{"compound": "Hf₂CoNi₃Si₄", "space_group": "P-4m2", "system": "neutral Ni antisite on the Hf site, vs. pure elements, 40 atoms/cell", "method": "PET-OMat-S (machine-learned potential)", "formation energy [eV]": 3.11}
{"compound": "Sr6Mg2N", "space_group": "Fm-3m", "system": "neutral Sr vacancy, 36-atom cell, from the pure elements", "method": "PET-OMat-S (machine-learned potential)", "formation energy [eV]": 0.82}